* Dy3 Mg1 Mn4 Si4 in P4mm: r²SCAN G-modulus 53 GPa, modulus of elasticity in tension 131 GPa
* Cr1 O4 Ti1 in P21/c: r2SCAN+U G-modulus 116 GPa, modulus of elasticity in tension 299 GPa
* mercuric molybdate in P2/c: r²SCAN E_form -1.54 eV/atom
* Ca1 Mn1 Sb2 in P4/nmm: r²SCAN maximum local magnetic moment 4.11 Bohr magnetons, volume magnetization μ0M 0.00 T, magnitude of the spin polarisation P at the Fermi energy 0.00 %, ferromagnetic stabilization energy relative to the lowest competing magnetic order -311 meV per magnetic atom
* berlinite aluminum orthophosphate, (01-12) slab: r²SCAN IP 8.26 eV
* Co4 Mn3 Si1 in I4/mmm, (100) slab: r²SCAN E_vac − EF 4.55 eV
* Cd3 Mg1 Te4 in Amm2: HSE06 with independent particles ε∞ (HSE06-IPA) 6.20, α at 248 nm based on the HSE06 electronic structure 77.39 per μm
* YPt5Al2 in I4/mmm, (114) surface: r²SCAN surface energy 1.58 J/m^2
* Mg2Sn3O8 in P63mc: r²SCAN E_form -2.15 eV/atom
* C1 N1 Ti2 in R-3m, (10-14) slab: r²SCAN surface energy 1.57 J/m^2
* AgSb4Te7 in P-3m1: HSE06+D3 atomic volume 28.8 Å3/atom
* Cd3 O7 Zr2 in Cmc21: r²SCAN magnetic moment per atom 0.00 μ_B/atom
* Cu1 Ni1 Sc1 in Cmcm, (010) slab, nonmagnetic calculation: r²SCAN surface energy 1.78 J/m^2
* Sc3Cu4Si4 in Immm: r2SCAN, for the best-conducting or the mean polarisation (remark: above a zero of ε1 at 1.13 eV that is too damped to count) lowest plasmon energy for the most conductive or the average polarisation 16.69 eV
* In1 Th3 in Pm-3m: r2SCAN, from the optical spectrum conduction-electron plasma energy 4.34 eV
* Hg1 Se4 Zn3 in Pmn21: HSE magnetic moment per atom 0.00 μ_B/atom